Calculated properties

Within r2SCAN+rVV10, a C atom (bonded to 3 H and In; 3.5 Å above the adsorbate-free surface's top heavy atom) of intact adsorbed InMe3 on hydroxylated m-ZrO2(-111) at a bridging OH coverage of 4.5 nm⁻² (surface concentration Γ = 0.75 nm⁻²) (remark: a bond of the surface opens) is found to have a bond distance R(C–H) of 1.09 Å and a bond distance R(C–In) of 2.18 Å.
Within r²SCAN, an In atom (bonded to 5 O; 2.61 Å from the defect) at interstitial H (charge +1; as a hydroxyl; nearest metals Zn at 2.2 Å, In at 2.5 Å, Zn at 2.5 Å, In at 2.5 Å and In at 2.6 Å) in amorphous indium gallium zinc oxide with an atomic ratio of In:Ga:Zn = 5:1:6 (remark: such values missed their lab check, which had only other elements; a learned potential made the glass; the sign means little, as η is near 1) is found to have a ¹¹⁵In NMR quadrupolar coupling parameter C_Q of -178 MHz and an asymmetry η_Q of the quadrupole coupling tensor of 0.91.
Ga_As near the HfO2/GaAs(110) interface (depth 5.2 Å into GaAs from interface 1 (top GaAs(110)/HfO2 interface), bonded to 4 Ga) was studied in r²SCAN (remark: one site in one model; the same calculation in HSE06 missed its lab check), where its U_eff = E(q+1) + E(q−1) − 2E(q) at q = 0 equals 0.26 eV and its U_eff = E(q+1) + E(q−1) − 2E(q) at q = -1 equals 0.28 eV.
Within DLPNO-CCSD(T)/CBS//B3LYP-D4 plus ωB97M-V/SMD solvation, the aqueous reaction Cl2 + Si(OH)2(SiH3)2 → SiCl(OH)2(SiH3) + SiH3Cl (undissociated molecules at 1 mol/L in pure water, no explicit solvent) (remark: checked against only a few measurements) is found to have a Gibbs free energy of reaction at 25 °C of -393.2 kJ mol⁻¹.
Within HISS, interstitial O near the interface of SiO2 on Si(110) (4.8 Å into the amorphous SiO2 from interface 1, bonded to 2 Si at charge 0, bonded to 2 Si at charge -2) (remark: one site in one model; a metastable level in HSE06; the defect moves or rebonds away from this site; its depth differs with its charge; the same calculation in HSE06 missed its lab check) is found to have a 0/-1 trap level above the silicon valence band edge of 1.20 eV.
Within HSE06 on r2SCAN geometries, Ga-site Cd in the core of the 30° Ga-core Shockley partial in As1 Ga1 (No. 216) (Burgers vector 1/6⟨112⟩, line along ⟨110⟩, glide plane (111), core structure: glide set, with its core atoms paired along the line, one defect per 16.0 Å of line) (remark: the same calculation in r2SCAN missed its lab check in Si; includes the potential of a charged line, which depends on the cell) is found to have a binding energy to the dislocation (positive = attractive) at a Fermi level 0.42 eV above the VBM of 0.91 eV and a binding energy to the dislocation (positive = attractive) at a Fermi level 1.27 eV above the VBM of 0.22 eV.
Within harmonic transition-state theory on rev-vdW-DF2, SiHCl3* → SiHCl2* + Cl* on NiSi2(111), Si-terminated, 5.2 CH2CHCH2 nm⁻² precoverage (in-plane cell area 1.15 nm²) (remark: this method missed its lab check on clean surfaces' barriers; the layer has a lower arrangement that the search missed; the surface itself rearranges; the search may have missed a lower arrangement of the layer; the barrier may be too low, as DFT didn't follow the whole path) is found to have a log10 of the reactive sticking coefficient at 300 °C, neglecting site blocking by the layer of -18.3.
Within ωB97M-V/SMD//B3LYP-D4 with no outer waters, the reaction [Ru(C6H5N3)(H2O)5]³⁺ + C6H5N3 ⇌ [Ru(C6H5N3)2(H2O)4]³⁺ + H2O in aqueous solution (ligand, in any protonation state: benzotriazole) (remark: this method missed its lab check; the method's mean absolute error on like measurements is 9.3 log units) is found to have a log10 of the association constant at 25 °C of 7.0 and a Δ_rG° at 25 °C of -39.8 kJ mol⁻¹.
Within PBEsol ΔSCF on r2SCAN+rVV10 geometries, a Cl atom (bonded to 3 Mo of the surface) of reacted WOCl4 (split into Cl3OW (on Mo) and Cl (on Mo)) on Mo(110) (clean surface) (surface concentration Γ = 0.89 nm⁻²) (remark: its lab check passed, but had no case like this; other products may be lower) is found to have a binding energy of the Cl 2p3/2 photoemission line (zero at the Fermi level, calibrated using one measured line) of 199.44 eV.
Within ωB97M-V/SMD//B3LYP-D4, the aqueous cleavage of the Ge-Ge bond of GeH-Ge at a corner of a ten-atom cage cut from germanium and capped with H, as on a (111) face (a cluster model of germanium) by water (3 further explicit waters, in pure water, direct path with no adduct) (remark: this method missed its lab check; the change with temperature is unreliable; rough, as its top isn't a saddle; ωB97M-V's barriers for Ge and SiGe are far above those from measured etch rates) is found to have a Gibbs free energy barrier at 80 °C (largest rise from the reactants or any preceding minimum) of 170.9 kJ mol⁻¹, a log10(k_Eyring/s⁻¹) per bond at 80 °C in pure water of -12.4, a Gibbs free energy barrier at 160 °C (largest rise from the reactants or any preceding minimum) of 184.0 kJ mol⁻¹ and a log10(k_Eyring/s⁻¹) per bond at 160 °C in pure water of -9.2.
Within HSE, the sulfur-tin pair (S_Si–Sn_Si) in Si (charge +1, spin 1/2, about C3v symmetry, nucleus: Si with 3 Si at 2.34 to 2.35 Å and 1 S at 2.41 Å, with the most spin, mean of 3 alike) (remark: probably depends on the cell's size; the isotropic part lacks core polarization) is found to have an isotropic hyperfine constant a(²⁹Si) of -28.4 MHz and a ²⁹Si anisotropic HFCC A_aniso (A∥ = A_iso + 2A_aniso) of -12.7 MHz.
An O atom (bonded to 2 Ga and 1 Zn; to 2 Ga and 2 Zn without the defect; 2.22 Å from the defect) at an O vacancy (charge +2; the missing O was bonded to 2 Ga and 1 Zn; nearest metals Ga at 2.2 Å, Zn at 2.5 Å, Ga at 2.9 Å, Ga at 3.0 Å and Ga at 3.2 Å) in amorphous indium gallium zinc oxide with an atomic ratio of In:Ga:Zn = 1:4:1 was studied in r²SCAN (remark: not checked against measurements; a learned potential made the glass; includes a lasting rearrangement of the glass; without the cell's charged background, about 0.2 eV higher per unit of positive charge; with the core hole its sign may differ), where its initial-state O 1s core-level binding energy shift relative to the O average in the defect-free film equals 0.68 eV and its O 1s binding energy shift in the initial-state approximation, relative to the same atom without the defect equals 0.32 eV.
Within harmonic transition-state theory on r2SCAN+rVV10//rev-vdW-DF2, the reaction Si2Cl6* → SiCl2SiCl3* + Cl* on Si-terminated CoSi2(111) precovered with 3.4 acac per nm² (1.49 nm² cell, acac: acetylacetonate) (remark: the same calculation in rev-vdW-DF2 missed its lab check on clean surfaces' barriers; the layer has a lower arrangement that the search missed; counts from the reactant's rearranged layer; the top may be too high, as its layer is in a higher form than the reactant's; the barrier may be too low, as DFT didn't follow the whole path; may be too fast, as any rise to the separated fragments isn't counted) is found to have a log10 of the reactive sticking coefficient at 300 °C, neglecting site blocking by the layer of -17.2.
The fluorine-nitrogen pair (F_O–N_O) in zircon-type HfSiO4 (lowest-energy configuration for each charge state) was studied in DD-r2SCAN (remark: not checked against measurements), where its relaxation volume of the defect with charge 0 equals 2.9 Å3, its slope of the defect formation energy versus biaxial strain in the (001) plane (tensile positive) for charge state 0 equals -49 meV/%, its dE_f/dε for uniaxial stress ∥ [100] (ε > 0 in tension, q = 0, min. over orientations) equals -51 meV/% and its maximum ∂E_form/∂ε over orientations, uniaxial tension along [100] with lateral relaxation, charge state 0 equals 4 meV/%.
BeO (P63mc) (wurtzite structure, in tension along [2-1-10], other stresses relaxed) was studied in r²SCAN, where its Be-O bond length (most elongated bond of this type) under a tensile strain of 12.5% equals 1.748 Å, its Be-O bond length (most elongated bond of this type) under a tensile strain of 15% equals 1.771 Å, its Be-O bond length (most elongated bond of this type) under a tensile strain of 17.5% equals 1.796 Å and its Be-O bond length (most elongated bond of this type) under a tensile strain of 20% equals 1.820 Å.
Within r2SCAN+rVV10, a TDMAT adsorbate on the otherwise clean Al(111) surface (molecularly adsorbed at 0.91 per nm²) (remark: this method missed its lab check; partly dissociated, with a bond stretched by over 18%) is found to have an adsorption energy (negative if bound) of -1.30 eV.